DFT results

Within r²SCAN+rVV10, a (110)-oriented Cd2ZnSe2S surface (space group Cmc2_1) (terminated by ZnS over CdSe) is found to have an outward displacement of the outermost Zn atoms relative to the slab centre of -0.53 Å and an outward displacement of the outermost S atoms relative to the slab centre of 0.07 Å.
The (010) surface of LaNiSn2 (space group Cmcm) (ending in Sn over La) was studied in r2SCAN meta-GGA, where its E_vac − E_F equals 4.50 eV.
Within r2SCAN meta-GGA, a (001)-oriented La2Ni5C3 surface (space group P4/mbm) (terminated by a half-occupied layer of La2Ni over Ni4C3) is found to have an outward displacement of the outermost La atoms relative to the slab centre of -0.16 Å and an outward displacement of the outermost Ni atoms relative to the slab centre of -0.35 Å.
Within r²SCAN with HSE06 band edges, Cr_Te in Ge(TeO3)2 (space group P2_1/c) (in the growth that favours it most) is found to have a formation energy ΔE_f with the Fermi level at the center of the bandgap of 3.13 eV.